Simulation summary

reaction Al(iPr-amd)I* → AlI* + iPr-amd* on Al/Co-terminated CoAl(110), iPr-amd: N,N'-diisopropylacetamidinate by rev-vdW-DF2 (remark: the program warned about an electronic state; the barrier may be far too high, as the path may not begin at the reactant's lowest pose) → Al-N bond length in the transition state (breaking bond) 2.58 Å, magnitude of the imaginary frequency at the transition state in the rigid-slab approximation 139 cm^-1, Bader charge on the adsorbate in the transition state (net) 0.00 e, ΔE_ZPE‡ for the forward reaction -0.05 eV
pristine monoclinic HfO2(-111), Cl atom (bonded to Hf, and to Hf of the surface; one of 2 alike) of intact adsorbed HfCl4, adsorbate coverage of 0.76 per nm² by r2SCAN on r2SCAN+rVV10 geometries (remark: partly dissociated, with a bond stretched by over 18%) → ground-state QTAIM charge of Cl -0.68 e, final-state partial charge on Cl from Bader analysis, including the charge of the core hole 0.04 e, adsorbate's uptake of Bader electrons in response to core ionisation (overstates the charge transfer) 0.22, difference between the highest and lowest initial-state Cl 2p3/2 shifts of like atoms 0.33 eV
otherwise clean Si(001)-(2×1) with one subsurface C atom directly below the reaction site, reaction Cl* + H* → HCl(g) (recombinative desorption) at the two atoms of one dimer (Si-Cl and Si-H), in-plane supercell area 2.36 nm² by HSE06-D3(BJ)//r2SCAN+rVV10 (remark: r2SCAN+rVV10 missed its lab check on barriers; no saddle was found) → E_act 3.11 eV
β-Si3N4(0001) with 6.0 NH2 and 6.0 NH per nm², band of the Si-N stretch of NH2 bonded to Si (mixed with the motion of the slab's own bonds; 3 modes per cell) at the reacting site before the step N-H* + Hf(NMe2)4 → N-Hf(NMe2)3* + HNMe2, 1.5 nm² cell by rev-vdW-DF2 → average length of the stretching bonds 1.741 Å
hydroxylated wurtzite ZnO(0001), with 5.6 bridging OH per nm², etch step *Zn + *OH + HBr(g) → *Zn-Br + H2O(g) (HBr turning OH into H2O), A_cell = 1.08 nm² by HSE06-D3(BJ)//r2SCAN+rVV10 (remark: not checked against measurements; a better way to the gas may need less; the polar slab has an unscreened field) → desorption energy E_des of the volatile product 1.09 eV
amorphous InGaZnO4 generated with a cooling rate of 3 K/ps, O atom (bonded to 1 In, 1 Ga and 1 Zn; 3.11 Å from the defect) at interstitial H (charge -1; as H on metal; nearest metals Zn at 1.6 Å, Zn at 1.7 Å, Ga at 2.7 Å, In at 2.9 Å and In at 3.3 Å) by HSE06 on r2SCAN geometries (remark: such values missed their lab check; a learned potential made the glass; usually not the lowest form at this charge) → C_Q(¹⁷O) 4.68 MHz
1st TS of Si-N scission in SiCN wet etching (etchant H3PO4, water solvent, cluster model Si(CH2SiH3)(OH)2-NHSiH3), 3 further explicit waters, etchant at 1 mol/L, associative path; at this point: Si-O forms by ωB97M-V/SMD//B3LYP-D4 → Wiberg index of the scissile Si–N bond to the leaving group 0.52, IAO net charge q(Si) of the central atom 1.78 e, IAO charge q(N) of the leaving atom -0.93 e, Wiberg index of the developing Si···O bond 0.13
protonolysis reaction RuOF4(g) + N2H4(g) → RuO(NH2NH)F3(g) + HF(g) by r2SCAN-D4//ωB97X-D3(BJ) (remark: the same calculation in ωB97M-V missed its lab check on transition metals' reaction enthalpies) → enthalpy of reaction at 298 K -139.2 kJ mol⁻¹
+2 charged peroxide defect (self-trapped holes) in amorphous indium gallium zinc oxide (In:Ga:Zn = 1:3:6), charge +2, as a peroxide ion, with O bonded to Zn at 1.92 Å, Zn at 2.04 Å, and O bonded to Zn at 2.04 Å, Zn at 2.06 Å, Zn at 2.37 Å by DFT (r2SCAN) (remark: a learned potential made the glass; the holes would rather be in the valence band) → O–O bond length 1.514 Å, highest harmonic vibrational frequency of the defect atoms (host fixed) 814 cm^-1, average Bader effective charge of the O in question -0.71 e
a-SiO2 with a surface OH coverage of 4.1 per nm², reaction O-[C3H9Si]* + InMe3 → O-InMe2* + [C3H9Si]Me (InMe3 = trimethylindium) at a full inhibitor layer of (dimethylamino)trimethylsilane (bound by SiMe3(NMe2) + H* → SiC3H9* + C2H7N; 2.8 per nm²), in-plane cell area 1.45 nm² by ωB97M-V//r2SCAN+rVV10 (remark: not checked against measurements; one patch of a glass that a learned potential made; the slab has a lower form) → transition-state energy referenced to the reactants at infinite separation 1.52 eV, transition-state energy relative to the adsorbed state 2.23 eV, ΔE, separated reactants → adsorbed products -0.25 eV, ΔEr for non-interacting reactants going to non-interacting products -0.04 eV
dissociative electron capture by Sb(SiH3) to form Sb + SiH3⁻ in the gas phase by B2GP-PLYP-D3(BJ)//ωB97X-D3(BJ) (remark: not checked against measurements) → thermodynamic energy threshold E_thr at 0 K 0.94 eV
LuSi (Cmcm), Si vacancy by PBEsol + dilute-defect thermodynamics (remark: the same calculation in r2SCAN missed its lab check on diffusion in compounds) → apparent defect formation energy at 300 °C, stoichiometric composition 2.27 eV, E_f^eff (300 °C, 0.2 at.% excess Lu) 0.00 eV, E_f^eff (300 °C, 0.2 at.% excess Si) 3.55 eV
amorphous indium-zinc oxide (1:1 In:Zn), O atom (bonded to 2 In and 2 Zn; 3.89 Å from the defect) at an O vacancy holding two H (charge 0; as two H on metals; the missing O was bonded to 4 In; nearest metals In at 2.1 Å, In at 2.2 Å, In at 2.2 Å, In at 2.3 Å and Zn at 3.5 Å) by DFT (r2SCAN) (remark: not checked against measurements; a learned potential made the glass; with the core hole its sign may differ) → initial-state oxygen 1s core-electron binding energy minus its mean value in the film without defects 0.41 eV, O 1s binding energy shift in the initial-state approximation, relative to the same atom without the defect 0.13 eV
amorphous In-Zn oxide (In:Zn = 1:5), O atom (bonded to 4 Zn; 3.84 Å from the defect) at interstitial H (charge +1; as a hydroxyl; nearest metals Zn at 2.4 Å, Zn at 2.4 Å, Zn at 2.4 Å, Zn at 2.5 Å and Zn at 2.5 Å) by DFT (r2SCAN) (remark: not checked against measurements; a learned potential made the glass; without the cell's charged background, about 0.2 eV higher per unit of positive charge; with the core hole its sign may differ) → initial-state oxygen 1s core-electron binding energy minus its mean value in the film without defects -0.16 eV, O 1s binding energy shift in the initial-state approximation, relative to the same atom without the defect 0.02 eV
cyclo[CH2CH2CH2CH2CH2CH]* ⟶ cyclo[CH2CH2CH2CH2CHCH]* + H* on Al3Ti(110) with Al termination by RPBE//rev-vdW-DF2 (remark: not checked against measurements) → ΔrE for separately adsorbed species 0.39 eV
gaseous SrI, name: strontium monoiodide by CCSD(T)//ωB97X-D3(BJ) (remark: not checked against measurements; the neutral has a lower form; probably a little low, as the bonds to iodine come out too short) → EA_vert 1.24 eV